Calculated properties

Q: What does HSE06 hybrid DFT give for the BiOSe (1 0 1) surface (space group I4/mmm) (Bi termination above O, from the bulk band edges)?
A: The electron affinity is 3.33 eV.

Q: What does HSE06 hybrid DFT give for the (1 1 0) facet of BiInO<sub>3</sub> (bismuth indate) (space group C2/c) (a half-occupied layer of In termination above O, from the bulk band edges)?
A: The ionization energy is 6.48 eV.

Task: estimate the r2SCAN meta-GGA result for a disordered solid solution of Ru<sub>0.5</sub>Mn<sub>0.5</sub>Si (space group P2<sub>1</sub>3).
Answer: mean nearest neighbour distances (Ru–Ru) 2.91 Å, mean nearest neighbour distances (Ru–Mn) 2.87 Å, mean nearest neighbour distances (Ru–Si) 2.50 Å, mean nearest neighbour distances (Mn–Mn) 2.81 Å and mean nearest neighbour distances (Mn–Si) 2.51 Å

Q: What does r2SCAN+rVV10 give for ZrTeSe<sub>2</sub> (space group P2<sub>1</sub>/m)?
A: The layer electron affinity is 4.95 eV, the layer thickness between outermost nuclei is 6.87 Å, the layer strain when freed is 0.0 %, the layer spacing in the crystal is 9.78 Å and the shortest contact between layers is 4.04 Å.

Task: estimate the r2SCAN with HSE06 band edges result for interstitial O in CaB4O7 (space group Pmn21) (in the growth that favours it most) (remark: further charges may be stable).
Answer: formation energy with Fermi level in mid gap 4.23 eV

Task: estimate the r2SCAN with HSE06 band edges result for Sb replacing Si in α-silicon nitride (6c site (0.08, 0.51, 0)).
Answer: transition level above valence band (+1/-1) 3.13 eV, transition level below conduction band (+1/-1) 3.01 eV, transition level above valence band (-1/-2) 5.46 eV, transition level below conduction band (-1/-2) 0.67 eV, transition level above valence band (-2/-3) 6.00 eV and transition level below conduction band (-2/-3) 0.14 eV

Task: estimate the r2SCAN with HSE06 band edges result for F replacing O in BeZn<sub>2</sub>O<sub>3</sub> (space group Imm2) (2b position, fractional coordinates 0, 0.5, 0.3).
Answer: transition level above valence band (+1/0) 3.52 eV and transition level below conduction band (+1/0) 0.06 eV

Q: What does r2SCAN with HSE06 band edges give for the O vacancy in TeO<sub>2</sub> (tellurium dioxide) (space group Fdd2) (remark: further charges may be stable)?
A: The unpaired electrons (charge +2) is 0.00, the unpaired electrons (charge +1) is 1 and the unpaired electrons (charge 0) is 0.00.

Q: What does r2SCAN with HSE06 band edges give for O vacancy in Pb5ZrTi4O15 (space group Cmm2) (site 2b at 0 0.5 0.89) (remark: further charges may be stable)?
A: The transition level above valence band (+2/+1) is 2.52 eV and the transition level below conduction band (+2/+1) is 0.69 eV.

Q: What does HSE06 hybrid DFT give for the Ba<sub>2</sub>GeSe<sub>4</sub> (0 0 1) surface (space group P2<sub>1</sub>/m) (Ba termination above Se, from the bulk band edges)?
A: The electron affinity is 2.12 eV.

Q: What does r2SCAN meta-GGA give for the Au<sub>2</sub>BaP<sub>4</sub> (0 1 3) surface (space group Fddd) (P termination above P and BaAu<sub>2</sub>, from the bulk band edges)?
A: The electron affinity is 3.75 eV.

Q: What does r2SCAN meta-GGA give for the (0001) surface of MnNi4Ga3 (space group R-3m) (ending in half a plane of Ni over Ga)?
A: The work function is 4.60 eV.